Computed values

r2SCAN meta-GGA gives Cs2AgTlCl5F (I4mm) (remark: doubtful) a hole effective mass mh* harmonically averaged over directions of 0.667 m0.